Calculated properties

compound  case  functional  remark  work function Φ of the adsorbate/substrate system [eV]
bare Ta(110)  adsorbed product of the step AlMe2* → AlMe* + Me* (earlier: AlMe3 monomer dissociates at its bond to Me), coverage 0.81 per nm²  r2SCAN on r2SCAN+rVV10 geometries  the product may have lower forms  4.31